Calculated properties

When the reaction CH3Cl* → CH3* + Cl* on Cu(111) is calculated with RPBE//rev-vdW-DF2 (remark: the reactant is unbound in this method, so this means little), the barrier height from the adsorbed reactant to the transition state is 0.85 eV. We ran r2SCAN ΔSCF on r2SCAN+rVV10 geometries on an S atom (bonded to 2 C, and to Ti of the surface) of intact adsorbed thiophene on bare anatase TiO2(101) (coverage 0.86 per nm²) (remark: its lab check passed, but had no case like this) and found that its S 2p3/2 core ionization energy (relative to the vacuum level of the surface with no adsorbate, calibrated using one experimental peak) is 169.48 eV. When Pca2₁ Hf0.5Zr0.5O2 with 12.5% Ti on the cation sites (epitaxially strained to the (111) plane of the polar phase at +2% biaxial strain, in its own lowest-energy orientation, single Hf14Zr14Ti4O64 SQS) is calculated with r2SCAN+rVV10, the volume per cation is 33.82 Å³ and the average in-plane normal stress, (σ1 + σ2)/2, tension positive is 4.6 GPa. When beryllium substituting for gallium next to a nitrogen vacancy in wurtzite GaN (space group P63mc) (M_tot = 0 μ_B at q = +2, M_tot = 1 μ_B at q = +1) is calculated with HISS (remark: one charge is never the lowest (negative U); from an extrapolated curve; such barriers missed their lab check, and real ones can be far lower), the classical electron-capture energy barrier from the crossing of the configuration-coordinate curves, initial charge +2 is 0.49 eV. When the exchange reaction Sn(CH3)3Cl(g) + Al(CH3)3(g) → Sn(CH3)4(g) + Al(CH3)2Cl(g) is calculated with PW6B95-D3(BJ)//ωB97X-D3(BJ) (remark: not checked against measurements), the activation enthalpy ΔH‡ at 298 K for the singlet pathway from isolated reactants is 2.3 kJ mol⁻¹. We ran a mean-field microkinetic model on rev-vdW-DF2 (worse than guessing on published processes) on thermal ALD of Rh on Rh(211) from Rh(acac)(cod), then O2, then H2 (doses: 10 Pa for 2 s then 100 Pa for 10 s then 100 Pa for 10 s, with 5 s purges, acac: acetylacetonate, cod: 1,5-cyclooctadiene) (remark: this model missed its lab check; every site acts as a step edge in the model; the precursor already loosens a ligand as it lands; the model has no sink for the precursor's carbon, so any that stays limits growth; saturation is unsure, as dense layers rebuild the surface; the precursor may go on decomposing, so the real window may end far lower; the film may be impure) and found that its minimum ALD-window substrate temperature (50–400 °C scanned) is 150 °C. We ran r2SCAN meta-GGA on La migration by the vacancy mechanism in RuSi (space group Pm-3m) (on Si's site, paired with a vacancy of Si) (remark: this method missed its lab check) and found that its diffusion activation energy at constant vacancy concentration is 1.51 eV. When gaseous AsCl2(OtBu) (name: (tert-butoxy)dichloroarsine) is calculated with G0W0@ωB97X-D3(BJ)//ωB97X-D3(BJ), the binding energy of the occupied level numbered 13 from the HOMO, degenerate sets counted once is 15.8 eV, the binding energy of the occupied level numbered 14 from the HOMO, degenerate sets counted once is 16.4 eV and the binding energy of the occupied level numbered 15 from the HOMO, degenerate sets counted once is 18.0 eV. We ran r2SCAN ΔSCF on HSE06+D3(BJ) geometries on an O atom (bonded to 3 Hf at 2.02 to 2.21 Å; 2.2 Å from the defect's centre; 4.1 Å into the amorphous HfO2 from the interface) at an O vacancy (charge +2; 3.1 Å into the amorphous HfO2 from the interface) in a stack of a-HfO2/ML-MoS2 (remark: atoms' shifts narrowly missed their lab check; one small model of the interface) and found that its O 1s core-level shift (CLS) referenced to the same atom in the defect-free cell is 0.87 eV. When aluminum substituting for hafnium next to tungsten substituting for hafnium in ordered Hf0.5Zr0.5O2 (space group Pc) (polar orthorhombic phase, Hf and Zr in alternate (001) planes, charge 0, spin 1/2, about C1 symmetry, nucleus: Al with 6 O at 1.89 to 2.13 Å, part of the defect, 3.76 Å from the atom with the most spin) is calculated with PBEsol on HSE06 geometries, the atomic spin population (Voronoi partitioning) is 0.000 electrons. We ran r2SCAN+rVV10 on the reaction O(surface) + F2(g) → 2 F(surface) + 1/2 O2(g) on initially bare hexagonal La2O3(0001), after replacing 3.3 O per nm² by 2 F each (1.20 nm² cell) (remark: not checked against measurements; a rebuilt layer, which a real surface needn't reach) and found that its coverage-averaged reaction energy, 0 → this coverage is -6.31 eV. When iridium diffusion by exchange with a vacancy in WC (space group P-6m2) (substitutional on the W site, paired with V_W) is calculated with r2SCAN meta-GGA (remark: this method missed its lab check), the diffusion activation energy at constant vacancy concentration is 3.64 eV. When Ca-doped antipolar orthorhombic Pbca ZrO2 with 6.25% Ca on the cation sites and 3.12% charge-compensating O vacancies on the O sites (epitaxially strained to the (001) plane of the polar phase at 0% biaxial strain, in its own lowest-energy orientation, single Zr30Ca2O62 SQS) is calculated with r2SCAN+rVV10, the volume per cation is 34.04 Å³ and the average in-plane normal stress, (σ1 + σ2)/2, tension positive is -0.1 GPa. When the gas-phase ligand exchange Ir(EtCp)(CO)2 + AlCl3 → IrCl(CO)2 + Al(EtCp)Cl2 is calculated with ωB97X-D3(BJ), the relative entropy ΔS of the singlet TS in step 1 of 2 at 298 K and 1 bar (separated reactants as zero) is -200.5 J/(mol K) and the ΔE_ZPE (separated reactants → transition state of singlet step 1 of 2) is 2.0 kJ mol⁻¹. We ran binary-encounter-Bethe (BEB) theory on G0W0 levels//ωB97X-D3(BJ) on gaseous Co(MeCp)(C4H6) (name: (butadiene)(methylcyclopentadienyl)cobalt) (remark: not checked against measurements) and found that its peak value of the total electron ionisation cross-section Q_ion is 29.8 Å² and its electron energy E_max at peak ionization cross section is 78 eV. When aluminum substituting for magnesium next to titanium substituting for magnesium in periclase (MgO) (charge +1, S = 1, approximately C2v symmetry) is calculated with PBEsol on HSE06 geometries, the total spin population on the Al atoms is 0.01 electrons, the total spin population on the Mg atoms is 0.12 electrons, the total spin population on the O atoms is 0.31 electrons and the total spin population on the Ti atoms is 1.56 electrons. When the reaction Cu(iPr-amd)* + H* → Cu* + HiPr-amd* on Al-terminated θ-CuAl2(001) precovered with 16.4 H per nm² (1.83 nm² cell, HiPr-amd: N,N'-diisopropylacetamidine, iPr-amd: N,N'-diisopropylacetamidinate) is calculated with harmonic transition-state theory on r2SCAN+rVV10//rev-vdW-DF2 (remark: the same calculation in rev-vdW-DF2 missed its lab check on clean surfaces' barriers; the surface itself rearranges; the layer rearranges into a higher form than its reference, and a lower one may exist; the barrier may be too high, as the path starts above the reactants' lowest state; may include a further rebuilding of the surface; the barrier may be too low, as DFT didn't follow the whole path; may be too fast, as any rise to the separated fragments isn't counted), the base-10 logarithm of the per-site forward rate constant in s⁻¹ at 200 °C and unit coverages is -8.7, the base-10 logarithm of the per-site forward rate constant in s⁻¹ at 300 °C and unit coverages is -4.8 and the base-10 logarithm of the per-site forward rate constant in s⁻¹ at 400 °C and unit coverages is -2.1. When arsenic substituting for silicon next to carbon substituting for oxygen in quartz (SiO2) (space group P3221) (M_tot = 1 μ_B at q = +2, M_tot = 0 μ_B at q = +1) is calculated with HSE06 hybrid DFT (remark: it has rearranged away from the named sites; the same atoms are lower as another defect; such values missed their lab check), the emission bandwidth at 0 K for electron capture by a center of charge +2 is 0.68 eV. When the oxidative addition RhCl3(g) + H2S(g) → RhH(SH)Cl3(g) is calculated with r2SCAN-D4//ωB97X-D3(BJ) (remark: the same calculation in ωB97M-V missed its lab check on transition metals' reaction enthalpies; a ground state's spin is unsure; a species has a lower, rearranged form), the ΔHr(T = 298 K) is -46.7 kJ mol⁻¹. When gaseous Ti(OMe)4 (name: tetramethoxotitanium) is calculated with CCSD(T)//ωB97X-D3(BJ) (remark: not checked against measurements), the vertical ionization energy is 9.82 eV, the IP_ad is 8.92 eV and the electron affinity E(optimized neutral) − E(optimized anion) is 0.23 eV. We ran HSE06 hybrid DFT on chromium substituting for aluminum in zinc-blende AlAs (most stable configuration of each charge state) (remark: not checked against measurements) and found that its elastic dipole P at charge +1, Fermi level at the valence band maximum, with Pij = P δij (positive for expansion of the host) is 0.2 eV. When a C atom (in C2F3; bonded to 2 F and C, and to Si of the surface) of reacted hexafluorobutadiene (split into C2F3 (on N and Si), C2F2 (on N and Si) and F (on Si)) on bare β-Si3N4(0001) (coverage 0.67 per nm²) is calculated with r2SCAN on r2SCAN+rVV10 geometries (remark: the surface is metastable, as it has a lower form; other products may be lower), the ground-state partial charge on C from Bader analysis is 0.73 e. When the Al monomer on monolayer MoSe2 is calculated with transition-state theory on rev-vdW-DF2 with r2SCAN+rVV10's prefactor (remark: the same calculation in r2SCAN+rVV10 missed its lab check on barriers; the program warned about an electronic state), the single-path hopping rate in the most favorable direction at 25 °C is 2.8e+09 s⁻¹, the single-path hopping rate in the most favorable direction at 100 °C is 1.3e+10 s⁻¹, the single-path hopping rate in the most favorable direction at 250 °C is 7.8e+10 s⁻¹ and the single-path hopping rate in the most favorable direction at 400 °C is 2.1e+11 s⁻¹. We ran HSE06 on r2SCAN geometries on an O atom (bonded to 4 Zn; 2.96 Å from the defect) at interstitial H (charge -1; as H on metal; nearest metals Zn at 1.5 Å, Zn at 2.0 Å, Zn at 2.7 Å, Zn at 2.8 Å and Zn at 3.0 Å) in amorphous gallium zinc oxide with an atomic Ga:Zn ratio of 1:5 (remark: such values missed their lab check; a learned potential made the glass; usually not the lowest form at this charge; the sign means little, as η is near 1) and found that its NQCC C_Q for ¹⁷O is -1.36 MHz. When a Ga atom (bonded to 4 O at 1.81 to 1.84 Å) in amorphous indium gallium oxide with an atomic In:Ga ratio of 1:5 (no defects, quench #6) is calculated with r2SCAN meta-GGA (remark: such values missed their lab check; a learned potential made the glass), the C_Q(⁷¹Ga) is -6.9 MHz and the asymmetry ηQ of the quadrupole coupling tensor is 0.36. We ran r2SCAN on HSE06 geometries on lanthanum substituting for zirconium next to yttrium substituting for zirconium in baddeleyite (ZrO2) (charge -1, spin 1/2, about C1 symmetry, nucleus: Zr with 7 O at 2.04 to 2.34 Å, 4.02 Å from the atom with the most spin) (remark: this charge is never the stable one; the isotropic part is numerically unsure by about 3 MHz; the isotropic part lacks core polarization; in a test radical the isotropic part was over 25% off the all-electron value) and found that its isotropic ⁹¹Zr HFCC is -6.58 MHz. We ran HISS on an O vacancy next to 2 substitutional N on 2 neighboring O sites, near the interface of amorphous HfO2 on amorphous In2O3 (2.0 Å deep in a-HfO2, measured from interface 1) (remark: one site in one model; a metastable level in HSE06; a nearby site is lower; a lower state of another sort isn't counted; includes a wider rearrangement of the stack; an unsure charge correction; the same calculation in HSE06 missed its lab check) and found that its trap energy ET − EV for the +5/+4 transition, with respect to the a-In2O3 valence band is 2.49 eV. We ran optB88-vdW on rev-vdW-DF2 geometries on an ordered monolayer of the sulfonic acid C12H26O3S (R-SO3H → RSO3* + H*, R = dodecyl, H* on a surface anion) on bare rutile GeO2(110) (remark: not checked against measurements; sensitive to the slab's thickness; a small difference, which magnifies errors; at one density or more, not every molecule is bonded to the surface) and found that its reaction energy per additional molecule as coverage goes from 3.74 to 4.20 nm⁻² (negative if favourable) is -1.1 eV. When a substitutional boron atom next to a carbon self-interstitial in diamond (C) (charge 0, C1 but nearly Cs symmetry, atom: the defect's C, with 2 C and 1 B as neighbours) is calculated with r2SCAN meta-GGA, the on-site force constant along the stiffest axis (all other atoms fixed) is 123.3 eV/Å², the self-force constant along the middle principal axis with the rest of the lattice frozen is 42.0 eV/Å² and the on-site IFC (softest axis, other atoms fixed) is 5.48 eV/Å². We ran r2SCAN on HSE06 geometries on molybdenum substituting for zinc in B4 ZnO (charge +3, spin 1/2, about Cs symmetry, nucleus: O with 4 Zn at 1.94 to 1.98 Å, 4.02 Å from the atom with the most spin, mean of 2 alike) (remark: the sign means little, as η is near 1) and found that its nuclear quadrupole coupling constant of ¹⁷O is -0.32 MHz. We ran r2SCAN molecular dynamics on the recoil ejection of O from the surface of initially bare cubic TaN(100), then modified (added O: 5.2 per nm²) (8.864 eV primary knock-on atom O in the topmost position, 2 O–Ta bonds to the slab, directed along the normal toward vacuum, 0.77 nm² cell, 0 K, one simulation) and found that its attractive force drawing O back to the surface after 5.39 fs is 5.39 eV/Å, its attractive force drawing O back to the surface after 11.87 fs is 5.07 eV/Å, its attractive force drawing O back to the surface after 20.43 fs is 2.16 eV/Å, its attractive force drawing O back to the surface after 29.12 fs is 1.55 eV/Å, its attractive force drawing O back to the surface after 41.64 fs is 0.82 eV/Å and its attractive force drawing O back to the surface after 58.81 fs is 0.32 eV/Å. When the reaction Cl* + SiH3* → SiH3Cl (ligand's removal by a reducing agent's fragment; following SiH3Cl → SiH3* + Cl*; the grafted Si is bonded to one Al of the surface) on uncovered Al(111) surface (1.10 nm² simulation cell) is calculated with RPBE//r2SCAN+rVV10 (remark: not checked against measurements; its electronic state is in doubt), the backward barrier from the adsorbed products is 0.87 eV.